Computed values

monoclinic KRbSn2SO2 [C2/m] was studied in HSE06 (remark: doubtful: the cell and its end members may not have kept one structure), where its energy relative to the composition-weighted average of KRbSn2O3 and KRbSn2S3 in their R-3m forms equals 11.87 meV per atom.